r2SCAN predicts that KSbP₂S₆ (101̄) [P1] has a surface energy of 0.1 J/m^2.
r2SCAN predicts that ThGe₄S₆ [P1̄] has an ε_elec from r2SCAN of 8.23.
r2SCAN gives diamond cubic elemental silicon a TDDFT absorption depth at 30.4 nm of 217.6 nm, a TDDFT absorption depth at 58.4 nm of 92.0 nm, a reflectivity at 30.4 nm (TDDFT) of 0.17 % and a reflectivity at 58.4 nm (TDDFT) of 5.6 %.
r2SCAN+rVV10 gives ZnPdO₃ [P3̄1c] a magnetic moment of 0.0 μB/atom.
r2SCAN, without spin-orbit coupling, averaged at 300 K, over all directions gives MgSeO4 [Imma] an avg. mh* of 3.26 m₀.
r2SCAN gives KNa₂Pb₃Mg₃In₃Se₁₂ [Imma] a formation energy from the elements of -1.0 eV/atom.
r2SCAN predicts that Ca₂CdBi₂ [Pm] has a formation energy from the elements of -0.8 eV/atom.
r2SCAN predicts that RuOsIr₄Zn₂Ga₄Ge₄ (102) [Pnn2] (remark: may be polar) has a surface energy of 1.8 J/m^2.
r2SCAN+rVV10 gives In₃SbTe₃ [Cm] a bulk modulus of 27 GPa.
Boltzmann equation in PET-MAD, on a structure that the potential relaxed and DFT didn't predicts that LiLaPt₂O₄ [Ama2] (temperature: 300) has an average κL at 300 K (MLIP, BTE) of 8.36 W/(m·K), a κph at 300 K along the most thermally conductive direction, from the BTE using a machine learning potential (MLP) of 8.87 W/(m·K), a κL along the lowest-κ direction at 300 K (MLIP, BTE) of 7.69 W/(m·K), a ratio of largest to smallest principal lattice thermal conductivity at 300 K from the phonon Boltzmann equation with a machine-learnt potential of 1.15, an isotopically pure mean κL at 300 K (MLIP, BTE) of 8.41 W/(m·K) and a MLIP-BTE average phonon linewidth normalized by frequency at 300 K of 1.44 %.
r2SCAN gives Ag₂AlO₂ [R3̄m] a minimum principal-axis plasma energy ħω_p,min of 1.14 eV, an intermediate-to-maximum principal plasma frequency ratio of 1, a flat-surface absorptance averaged over the solar spectrum of 59 %, a T_vis (daylight, 10 nm thick film) of 72 %, a −ε1/ε2 at 633 nm of 0.00 and a R at 633 nm of 14 %.
r2SCAN predicts that Y₃ZrO [Pm3̄m] has a V/N of 23 Å³/atom.